First-principles data

Q: What does r2SCAN+rVV10 give for GeTa4Te4 (Ibam)?
A: The theoretical density is 9.01 g/cm^3, the formation energy with respect to competing phases is 15 meV/atom, the cohesive energy is 5.63 eV/atom and the DOS at the Fermi level is 0.09 per eV per atom.

Q: What does r²SCAN give for C3 Hf3 N3 Sc2 Zr1 (Pmma, orthorhombic)?
A: The theoretical density is 9.09 g/cm^3, the formation energy with respect to competing phases is 27 meV/atom, the cohesive energy is 7.44 eV/atom and the DOS at the Fermi level is 0.14 per eV per atom.

Task: estimate the r²SCAN result for Zn3Ga2N4 (P63mc).
Answer: theoretical density 6.26 g/cm^3 and cohesive energy 3.51 eV/atom

Q: What does r2SCAN+rVV10 give for ordered Mg₀.₅Hg₀.₅Te (F4̄3m, cubic)?
A: The theoretical density is 5.85 g/cm^3, the formation energy with respect to competing phases is 12 meV/atom and the cohesive energy is 2.48 eV/atom.

Q: What does r²SCAN give for Nb3 Rh4 Sb4 (P4̄3m, cubic)?
A: The theoretical density is 8.39 g/cm^3, the formation energy with respect to competing phases is 105 meV/atom, the cohesive energy is 5.18 eV/atom and the DOS at the Fermi level is 0.87 per eV per atom.

Q: What does HSE give for Mg1 O12 Ta4 Zn1 (Cmmm, orthorhombic)?
A: The theoretical density is 8.11 g/cm^3 and the formation energy with respect to competing phases is 4 meV/atom.

Q: What does r²SCAN give for Mn3 O6 W1 (R3̄, rhombohedral)?
A: The theoretical density is 6.31 g/cm^3, the formation energy with respect to competing phases is 29 meV/atom and the cohesive energy is 5.59 eV/atom.

Task: estimate the r²SCAN result for ScNi5 (F-43m).
Answer: theoretical density 7.69 g/cm^3, formation energy with respect to competing phases 41 meV/atom, cohesive energy 4.78 eV/atom and DOS at the Fermi level 1.06 per eV per atom

Q: What does r²SCAN give for Mo3 O12 Sb2 (Pbcn, orthorhombic)?
A: The theoretical density is 3.97 g/cm^3, the formation energy with respect to competing phases is 60 meV/atom and the cohesive energy is 5.14 eV/atom.

Q: What does r²SCAN give for Au2 C2 Ta3 (R3̄m, rhombohedral)?
A: The theoretical density is 15.96 g/cm^3, the formation energy with respect to competing phases is 21 meV/atom, the cohesive energy is 7.01 eV/atom and the DOS at the Fermi level is 0.34 per eV per atom.

Q: What does r²SCAN give for N5 Nb1 Zr4 (I4/mmm, tetragonal)?
A: The theoretical density is 7.43 g/cm^3, the formation energy with respect to competing phases is 59 meV/atom, the cohesive energy is 7.08 eV/atom and the DOS at the Fermi level is 0.32 per eV per atom.

Q: What does r²SCAN give for Nb1 Si6 Ti2 (P6₂22, hexagonal)?
A: The theoretical density is 4.65 g/cm^3, the formation energy with respect to competing phases is 12 meV/atom, the cohesive energy is 5.40 eV/atom and the DOS at the Fermi level is 0.25 per eV per atom.

Q: What does r²SCAN give for ThPt12 (I4/mmm)?
A: The theoretical density is 19.42 g/cm^3, the formation energy with respect to competing phases is 61 meV/atom, the cohesive energy is 6.04 eV/atom and the DOS at the Fermi level is 0.97 per eV per atom.

Q: What does r²SCAN give for As2 H6 Si3 (I2₁3, cubic)?
A: The theoretical density is 1.48 g/cm^3, the formation energy with respect to competing phases is 18 meV/atom and the cohesive energy is 3.10 eV/atom.

Q: What does r²SCAN give for NaBa7Bi3Se3 (R3)?
A: The theoretical density is 5.61 g/cm^3, the formation energy with respect to competing phases is 67 meV/atom and the cohesive energy is 3.71 eV/atom.

Task: estimate the r2SCAN+U+rVV10 result for cupric metaphosphate (CuP₂O₆) (P2/c, monoclinic).
Answer: theoretical density 3.44 g/cm^3 and formation energy with respect to competing phases 40 meV/atom

Q: What does GGA-PBEsol give for C6 Hf6 Sn4 Ta3 (P3̄m1, trigonal)?
A: The theoretical density is 12.27 g/cm^3, the formation energy with respect to competing phases is 10 meV/atom and the DOS at the Fermi level is 0.32 per eV per atom.

Task: estimate the r2SCAN+rVV10 result for C3 Li4 (C2/m, monoclinic).
Answer: theoretical density 1.57 g/cm^3, formation energy with respect to competing phases 6 meV/atom and cohesive energy 4.32 eV/atom

Q: What does HSE give for B25 C6 N25 (P6̄m2, hexagonal)?
A: The theoretical density is 1.90 g/cm^3 and the formation energy with respect to competing phases is 2 meV/atom.

Task: estimate the r2SCAN+U+rVV10 result for F6 Ti1 Tl2 (P3̄m1, trigonal).
Answer: theoretical density 6.75 g/cm^3 and formation energy with respect to competing phases -46 meV/atom

Task: estimate the r2SCAN+U result for Co4 Cu3 K1 Mn2 O12 (P321, trigonal).
Answer: theoretical density 5.05 g/cm^3 and formation energy with respect to competing phases 19 meV/atom

Q: What does r²SCAN give for Y9C3O2NF6 (P1)?
A: The theoretical density is 5.39 g/cm^3, the cohesive energy is 6.31 eV/atom and the DOS at the Fermi level is 0.149 per eV per atom.

Task: estimate the r²SCAN result for I4 In1 Sn1 (P1, triclinic).
Answer: theoretical density 4.26 g/cm^3, formation energy with respect to competing phases 34 meV/atom and cohesive energy 2.33 eV/atom

Task: estimate the r²SCAN result for K1 La2 Na1 O8 V2 (P2₁/m, monoclinic).
Answer: theoretical density 4.55 g/cm^3, formation energy with respect to competing phases 99 meV/atom and cohesive energy 5.89 eV/atom

Task: estimate the r2SCAN+rVV10 result for Br1 Cl6 Mg2 Rb3 (I4/mmm, tetragonal).
Answer: theoretical density 3.03 g/cm^3, formation energy with respect to competing phases 12 meV/atom and cohesive energy 3.53 eV/atom

Task: estimate the r²SCAN result for Al3 O6 Ru1 (P2, monoclinic).
Answer: theoretical density 5.12 g/cm^3 and cohesive energy 6.09 eV/atom

Q: What does r2SCAN+rVV10 give for Ba10Au3I17 (P21/m)?
A: The theoretical density is 5.69 g/cm^3 and the cohesive energy is 3.81 eV/atom.

Q: What does r2SCAN+rVV10 give for Al12 Ba1 Cd4 S12 Se9 (Cmm2, orthorhombic)?
A: The theoretical density is 3.66 g/cm^3 and the cohesive energy is 4.10 eV/atom.

Q: What does GGA-PBEsol give for Ir16 Si9 (Fm3̄m, cubic)?
A: The theoretical density is 15.42 g/cm^3, the formation energy with respect to competing phases is 44 meV/atom and the DOS at the Fermi level is 0.63 per eV per atom.

Q: What does r²SCAN give for Ba3 O4 Tl2 (R3̄m, rhombohedral)?
A: The theoretical density is 7.26 g/cm^3, the formation energy with respect to competing phases is 32 meV/atom and the cohesive energy is 4.47 eV/atom.

Q: What does r²SCAN give for ordered BeTe₀.₅Se₀.₅ (I4̄2d, tetragonal)?
A: The theoretical density is 4.71 g/cm^3, the formation energy with respect to competing phases is 28 meV/atom and the cohesive energy is 3.77 eV/atom.

Q: What does r²SCAN give for B2 C2 Ta2 W1 (P6̄m2, hexagonal)?
A: The theoretical density is 13.83 g/cm^3, the cohesive energy is 7.91 eV/atom and the DOS at the Fermi level is 0.085 per eV per atom.